## polar orthorhombic (Pca21) ZrO2 with Sc on 9.38% of the cation sites and V on 9.38% of the cation sites, stress-free, one quasi-random Zr26Sc3V3O64 cell, single domain, axis 1 the long one and 3 along the polarization as counted from fluorite
r²SCAN results
remark: not checked against measurements
elastic stiffness coefficient c11 (Voigt notation): 272 GPa
elastic stiffness coefficient c22 (Voigt notation): 337 GPa
elastic stiffness coefficient c33 (Voigt notation): 351 GPa
elastic stiffness coefficient c23 (Voigt notation): 118 GPa
elastic stiffness coefficient c13 (Voigt notation): 74 GPa
elastic stiffness coefficient c12 (Voigt notation): 97 GPa

## amorphous In-Zn oxide (In:Zn = 1:3), Zn atom (neighbours O at 1.92, 1.94 and 2.09 Å; H at 1.76 Å; nearest metal Zn at 2.95 Å; 1.76 Å from the defect) at an O vacancy holding two H (charge +2; as one H on metal and a hydroxyl; the missing O was bonded to 3 In and 1 Zn; nearest metals Zn at 2.1 Å, In at 2.1 Å, In at 2.2 Å, In at 2.7 Å and Zn at 2.8 Å)
HSE06 on r2SCAN geometries results
remark: such values missed their lab check; a learned potential made the glass
⁶⁷Zn NQCC (C_Q): 24.9 MHz
electric field gradient asymmetry parameter: 0.77

## amorphous phase of InGaZnO4 (3 K/ps quench), O atom (bonded to 1 In, 1 Ga and 2 Zn; 2.96 Å from the defect) at an O vacancy holding two H (charge 0; as two H on metals; the missing O was bonded to 2 In, 1 Ga and 1 Zn; nearest metals Ga at 1.7 Å, Zn at 2.0 Å, In at 2.2 Å, In at 2.6 Å and Zn at 3.3 Å)
r²SCAN results
remark: such values missed their lab check; a learned potential made the glass
electric quadrupole coupling constant C_Q of the O-17 nucleus: -3.87 MHz
electric field gradient asymmetry parameter: 0.44

## AlRu [Pm-3m, cubic], decohesion between adjacent (210) planes, split across an interplanar gap of 0.67 Å, exposing ruthenium on one face and aluminum on the opposite face
r²SCAN results
remark: r2SCAN probably overstates the clean faces' magnetism
maximum atomic moment m_max in the large-separation limit of rigid cleavage: 0.98 μ_B

## IrO2 [P42/mnm], H migration by the interstitial mechanism, no tunneling, in the fastest direction, along [001], under 1 bar of H2, as if the solution stayed dilute and no compound formed
r2SCAN + harmonic transition-state theory results
remark: not checked against measurements
log₁₀ of the permeability Φ (atoms m⁻¹ s⁻¹) at 100 °C: 6.3
log₁₀ of the permeability Φ (atoms m⁻¹ s⁻¹) at 400 °C: 12.2
log₁₀ of the permeability Φ (atoms m⁻¹ s⁻¹) at 800 °C: 14.9

## non-crystalline In–Ga–Zn oxide with [In]:[Ga]:[Zn] = 4:1:1, In atom (bonded to 5 O; 3.63 Å from the defect) at an O vacancy (charge 0; the missing O was bonded to 4 In; nearest metals In at 1.7 Å, In at 1.9 Å, In at 2.4 Å, In at 2.7 Å and In at 3.5 Å)
LAK on r2SCAN geometries results
remark: such values missed their lab check, which had only other elements; a learned potential made the glass
¹¹⁵In nuclear quadrupole coupling constant (C_Q): 321 MHz

## amorphous Ga-Zn oxide (Ga:Zn = 2:1), O atom (bonded to 2 Ga and 1 Zn; 3.01 Å from the defect) at an O vacancy (charge 0; the missing O was bonded to 3 Ga; nearest metals Ga at 1.6 Å, Ga at 1.7 Å, Ga at 2.4 Å, Ga at 2.8 Å and Zn at 3.1 Å)
r²SCAN results
remark: not checked against measurements; a learned potential made the glass; includes a lasting rearrangement of the glass; with the core hole its sign may differ
initial-state chemical shift of the O 1s binding energy from its mean in the defect-free film: -0.56 eV
O 1s binding energy shift in the initial-state approximation, relative to the same atom without the defect: -0.16 eV

## non-crystalline In–Ga–Zn oxide with [In]:[Ga]:[Zn] = 3:1:2, In atom (bonded to 6 O; to 5 O without the defect; 2.96 Å from the defect) at interstitial H (charge -1; as a hydroxyl; nearest metals In at 2.6 Å, In at 2.7 Å, In at 3.0 Å, In at 3.0 Å and In at 3.1 Å)
r²SCAN results
remark: such values missed their lab check, which had only other elements; a learned potential made the glass; the structure isn't a minimum in HSE06; it may ionize in a larger cell; metals trap two of the electrons, and in HSE06 such forms are almost never as stable as charge +1; includes a lasting rearrangement of the glass
¹¹⁵In nuclear quadrupole coupling constant (C_Q): 116 MHz
electric field gradient asymmetry parameter: 0.22

## electron-induced heterolysis SiH(SH) → SiH⁺ + SH⁻ in the gas phase
r2SCAN-D4//ωB97X-D3(BJ) results
remark: not checked against measurements
thermodynamic threshold (T = 0 K): 9.80 eV

## Ga- and Ta-codoped o-Hf0.5Zr0.5O2 (Pca2₁), Ga at 12.5% and Ta at 12.5% of the cation sublattice, σ = 0, Hf12Zr12Ga4Ta4O64 SQS (one configuration), monodomain, direction 1 = longest axis, direction 3 = +P defined from the fluorite structure
r2SCAN+rVV10 results
remark: not checked against measurements; uncertain, as one strain is very soft; functionals disagree widely
piezoelectric charge constant d33: -2.6 pm/V

## gas-phase reaction Fe(C6H6)(chd) → Fe(C6H6) + chd, chd: 1,3-cyclohexadiene
ωB97M-V//PBE0-D3(BJ) results
remark: not checked against measurements; the functionals disagree widely; spin-contaminated
bond dissociation enthalpy (BDE) at 298 K: 207.4 kJ mol⁻¹
reaction Gibbs energy, ΔrG, at T = 298 K and p = 1 bar: 149 kJ mol⁻¹
reaction Gibbs energy, ΔrG, at T = 500 K and p = 1 bar: 108 kJ mol⁻¹
reaction Gibbs energy, ΔrG, at T = 700 K and p = 1 bar: 67 kJ mol⁻¹

## H-transfer step from adsorbed HCO to the Ru(10-15) surface, HCO* → CO* + H*
rev-vdW-DF2 results
breaking C-H bond distance at the TS: 1.48 Å
transition-state imaginary-mode wavenumber with immobile slab atoms, sign dropped: 630 cm^-1
q_Bader(ads) at the TS: -0.83 e

## Ti(NH2)F4* dissociation into TiF4* and NH2* on the N/Ti-terminated TiN(100) surface
harmonic transition-state theory on RPBE//rev-vdW-DF2 results
log10(k1/s⁻¹), forward step, T = 200 °C: -0.1
log10(k1/s⁻¹), forward step, T = 300 °C: 2.2
log10(k1/s⁻¹), forward step, T = 400 °C: 3.8
log10 kb (s⁻¹ per site, unit coverages) at 300 °C: 5.7

## one Pt atom on free-standing graphene with a single C vacancy, at 2% biaxial tension, where it lands
r2SCAN+rVV10 results
remark: this method missed its lab check
perpendicular distance from the mid-plane of the sheet: 1.13 Å

## gaseous Ir(C6H10)(C5H5) (C6H10 has SMILES C=CCCC=C), from the crystal with space group Pc, 2 formula units per primitive cell, hypothetical packing copied from the Co analogue, an ordered model of a disordered crystal
rev-vdW-DF2 results
net dipole moment: 1.08 D
average Ir-C bond distance: 2.200 Å

## gaseous SH(NEtMe), name: (ethylmethylamido)hydridosulfur
ωB97M-V//ωB97X-D3(BJ) results
remark: not checked against measurements
IP_vert: 8.99 eV
adiabatic IE: 7.67 eV
AEA to a weakly bound anionic complex of fragments: 0.16 eV

## the reaction O2* → 2 O* on Si-terminated IrSi(011) (axes b < a < c)
optB88-vdW//rev-vdW-DF2 results
remark: not checked against measurements
energy change of the surface reaction, each species adsorbed on its own: -2.27 eV

## CaTiO3 (perovskite, 8 f.u. cell, 2 Sn in place of Ti), one special quasirandom structure, stress-free, space group P21, pseudo-cubic axes ordered a ≤ b ≤ c
LDA results
remark: the same calculation in r2SCAN+rVV10 missed its lab check; the cell is polar, so this may be a frozen ferroelectric's response
soft phonon frequency for polarization along a: 42 cm^-1
soft TO mode frequency for E ∥ b: 72 cm^-1
soft-mode frequency (E ∥ c): 72 cm^-1
relative contribution of the soft mode to the lattice dielectric constant along a: 0.52
relative weight of the soft mode in the phonon part of the permittivity (E ∥ b): 0.69
fractional soft-mode contribution to ε_ion along c: 0.26

## Si, As_{i}, spin magnetic moments of 1 and 0 μB in charge states 0 and -1, respectively
HSE results
remark: one vibration describes it poorly; such values missed their lab check
S (q = 0, from the q = -1 geometry): 15
effective phonon energy at charge 0, 0/-1 configuration coordinate: 10 meV
S (q = -1, from the q = 0 geometry): 11
effective phonon energy at charge -1, 0/-1 configuration coordinate: 9 meV

## Si0.5Ge0.5(100)-(2×1), with one Cl on each dimer atom, etch step (*Si)SiCl3 + HCl(g) → *SiH + SiCl4(g) (HCl breaking the last Si-Si back bond; once the site has reacted with 2 HCl), 1.22 nm² cell
transition-state theory on RPBE//r2SCAN+rVV10 results
remark: r2SCAN+rVV10 missed its lab check on barriers; a higher saddle may lie on the way; a lower path may exist; includes the strain of a crowded layer; one random arrangement of the alloy
log10 of the pseudo-first-order rate constant in s⁻¹ per free site, from the gas at 1 Torr and 25 °C: -35.3
log10 of the pseudo-first-order rate constant in s⁻¹ per free site, from the gas at 1 Torr and 250 °C: -18.9
log10 of the pseudo-first-order rate constant in s⁻¹ per free site, from the gas at 1 Torr and 600 °C: -10.0

## bare (111)-oriented copper surface, ordered monolayer of the alkyne C14H26 (R-C≡CH → RCC* + ½ H2, R = dodecyl), 5.21 × 10¹⁴ molecules/cm², 2 per cell
BEEF-vdW on rev-vdW-DF2 geometries results
remark: this kind of calculation missed its lab check; such changes were mostly too negative
work function shift relative to the uncoated surface: -1.80 eV

## wurtzite Al0.67Sc0.33N with 4.17% Mg and 4.17% Hf on the cation sublattice, unstressed, disorder represented by a single Al28Sc16Hf2Mg2N48 quasirandom cell
r²SCAN results
κ⊥ (static, perpendicular to c, fixed strain): 9.64
static dielectric constant parallel to c at constant strain, ε∥^S: 13.52

## HfO2:Ti (Pca2₁, Ti on 6.25% of cation sites), film constrained in plane to the (001) net of the polar phase, biaxially strained by -1%, own lowest-energy orientation, alloy modeled by one Hf30Ti2O64 SQS
r2SCAN+rVV10 results
ECN of Ti: 6.3
mean Ti bond length: 2.025 Å
ECN of Hf: 6.8
mean Hf bond length: 2.122 Å
ECN of O: 3.4
mean O bond length: 2.112 Å

## B/P co-doped amorphous silica (3 B and 2 P per 14 Si, Si28B6P4O75 supercell), one triplet O2 molecule, min.-energy site, 1 cell, d(center–nearest atom) = 2.84 Å in pristine glass, min. contact d(O···O) = 2.87 Å
r2SCAN on r2SCAN+rVV10 geometries results
remark: not checked against measurements; the glass is a bond-switching model; the search can miss sites where the gas takes an electron or reacts
incorporation energy E_inc (free-gas reference, negative means bound): -0.03 eV

## pseudomorphic Al0.25Ga0.75N on GaN(0001), IF2, GaN(000-1) N-face/Al0.25Ga0.75N
HISS results
remark: the alloy is an ordered stand-in; not checked against measurements
conduction band offset (CBM of Al0.25Ga0.75N less that of GaN): 0.30 eV

## AlNi [Pm-3m, cubic], unsupported 0.74-nm-thick nanosheet with (111) faces, made, 9 atomic layers thick, Al-terminated top and bottom, top side covered with 7.1 ordered F adatoms per nm²
PBEsol on rescaled r2SCAN geometries results
remark: this method missed its lab check on elements' work functions
average work function of the top and bottom surfaces: 5.72 eV

## c-[CCH(O)CHCCHCH]* → CHCCHCHCCHO* on W(110)
rev-vdW-DF2 results
remark: this method missed its lab check
activation barrier relative to the adsorbed reactant: 0.29 eV

## beta-Si3N4, Zn_{i}
DD-RSH-CAM results
remark: a lower state may be missing; this method missed its lab check on levels
ZPL energy for electron capture by the +2 charge state: 3.59 eV
relaxation energy for electron capture in charge state +2: 1.11 eV
mean phonon energy of the q → q − 1 electron-capture transition with q = +2: 71 meV
S (Huang–Rhys, lower bound) for e⁻ capture at q = +2: 15.7
classical barrier for electron capture by multiphonon emission at a center of charge +2: 1.39 eV
peak photon energy emitted if electron capture by the +2 charge state is radiative: 2.48 eV

## amorphous Al2O3 with 7.2×10¹⁴ OH/cm², reaction [C5H5N]* + Mo(CO)6 → [C5H5N]Mo(CO)5* + CO at a full inhibitor layer of pyridine (bound by pyridine → pyridine*; 0.9 per nm²), 1.11 nm² surface unit cell, gas-phase pressure of 10 Pa
transition-state theory on HSE06-D3(BJ)//r2SCAN+rVV10 results
remark: not checked against measurements; from a constrained structure, not a true saddle; one patch of a glass that a learned potential made; the slab has a lower form; with estimated vibrations
log10 k_fwd (k_fwd in s⁻¹, adsorbed reactant) at 250 °C: -11.2

## a-SiO2 surface at a coverage of 4.1 OH/nm², band of the antisymmetric deformation of CH3 bonded to Si (4 modes per cell) at the reacting site before the step O-H* + O-SiMe2(NMe2)* → (O)2SiMe2* + HNMe2 (earlier: SiMe2(NMe2)2 binds at O-H and loses NMe2 as HNMe2), 1.5 nm² supercell
GGA-PBEsol results
remark: not checked against measurements; one small patch, and a learned potential made the glass; rough, from few k-points
infrared band strength per cell, summed over the two in-plane axes: 13 km/mol

## the gas-phase dissociative electron attachment e⁻ + MoCl3(PMe3) → MoCl2(PMe3) + Cl⁻
ωB97M-V//ωB97X-D3(BJ) results
remark: not checked against measurements; a ground state's spin is unsure
thermodynamic threshold (T = 0 K): 0.01 eV

## one Ne atom on free-standing monolayer h-BN with a four-atom hole (one N and its three neighbours) whose 6 rim atoms are replaced by O
transition-state theory on RPBE-D3(0) on r2SCAN+rVV10 geometries results
remark: not checked against measurements; rough, by a factor of ten or more; no tunnelling
log10 k (through-sheet barrier-crossing rate k in s⁻¹ per opening, from gas at 1 bar, 25 °C): -0.7
log10 k (through-sheet barrier-crossing rate k in s⁻¹ per opening, from gas at 1 bar, 400 °C): 3.4